- BaPdBi [P63/mmc]: r2SCAN+rVV10 V_zz(Ba) -3.89 ×10²¹ V/m², quadrupole asymmetry parameter for barium 0.00, abs(C_Q) for Ba 22.2 MHz, highest pure quadrupole resonance frequency of barium 11.1 MHz, V_zz(Pd) 2.75 ×10²¹ V/m², quadrupole asymmetry parameter for palladium 0.00
- Ca2GaSn2 [C2/m]: DFT (r2SCAN) V_zz(Ga) 1.45 ×10²¹ V/m², quadrupole asymmetry parameter for gallium 0.69, abs(C_Q) for Ga 5.98 MHz, highest pure quadrupole resonance frequency of gallium 3.22 MHz